Calculated properties

barium fluorozirconate (Cmme, orthorhombic), (110)-oriented surface, 15.8 Å film by BEEF-vdW → ionization potential 8.62 eV
VSn2 (P6222), (0001) surface, 9.7 Å film by HSE12 → DOS within ~0.2 eV of EF 0.338 states/eV per atom, near-EF spin polarization -46.79 %, maximum spin magnetic moment on a single atom 2.755 μ_B
Cd7Se3Te4 (R3m, rhombohedral), Sb_Se defect (site 1 of 3), 1 in 9 by r2SCAN → lattice constant a 4.524 angstrom, lattice constant c 77.41 angstrom, ⟨d⟩ from the doped site to its 4 NNs 2.774 angstrom, relative change in mean atomic volume 0.802 %
La3Zn8In3 (C2/m, monoclinic), O_i[0] defect, 28-atom cell, from the pure elements by r2SCAN → E_form -3.06 eV
Fe10GaAl5 (C2, monoclinic), Fe_Al[0] defect (next to 10 Fe), 32-atom cell by PBEsol → DOS within ~0.4 eV of EF 0.790 states/eV per atom, near-EF spin polarization -28.65 %, net spin magnetisation per cell 41.42 μ_B, maximum spin magnetic moment on a single atom 2.357 μ_B
Y4Ru3Rh (P4/mmm, tetragonal), V_Rh[0] defect, 32-atom cell by LDA → DOS within ~0.4 eV of EF 0.791 states/eV per atom
HfZr2MoN4 (P3m1, trigonal), Zr_Hf[0] defect, 32-atom cell by PBEsol → DOS within ~0.4 eV of EF 0.511 states/eV per atom
Sr2IrCoSi2 (P-4m2, tetragonal), Ir_Si[0] defect, 24-atom cell, from the pure elements by PET-MAD-S 1.6 (machine-learned potential) → E_form 2.77 eV
Pb3S2I2 (C2/m, monoclinic), (110)-oriented surface, 12.3 Å film by HLE17 → calculated minimum direct energy gap 2.489 eV
Pt13Ag3 (Amm2, orthorhombic), V_Ag[0] defect (next to 2 Ag and 10 Pt), 32-atom cell, Pt-rich by PBEsol → E_form 1.07 eV
C40 niobium disilicide (P6222, hexagonal), (0001)-oriented surface, 11.0 Å film by PBEsol → surface energy 2.53 J/m2
BaCuGe3 (I4mm, tetragonal), Sr_Ba defect, 1 in 5 by PBEsol+D3(BJ) → DOS within ~0.4 eV of EF 0.281 states/eV per atom
Ca5YAg3 (Amm2, orthorhombic) by r2SCAN → mean atomic volume 29.9 Å^3/atom
RbSr2TaO5 (Immm, orthorhombic), (100)-oriented surface, 8.0 Å film by HSE12s → calculated bandgap 3.74 eV
Ba8Sb4OH2 (I4/mmm), neutral Ba vacancy (next to 4 H), 30-atom cell by HSE06 (remark: doubtful: a hybrid seldom loses a moment, so this one has probably kept a false state from its start) → calculated max. energy gap near EF 0.899 eV, calculated HOMO-LUMO gap 0.000 eV, net spin magnetisation per cell 0.000 μ_B, maximum spin magnetic moment on a single atom 0.104 μ_B
CsRbHgSn (Amm2, orthorhombic), V_Hg[0] defect, 32-atom cell by r2SCAN+D3(BJ) (remark: doubtful) → net spin magnetisation per cell 0.443 μ_B, maximum spin magnetic moment on a single atom 0.060 μ_B